DFT results

Cs$_4$KGdTe$_4$ [I222] by PBE → total magnetic moment per atom 0.70 μB/atom
Ni$_2$TlAs$_2$ [I4/mmm] by r²SCAN+rVV10 → total magnetic moment per atom 0.00 μB/atom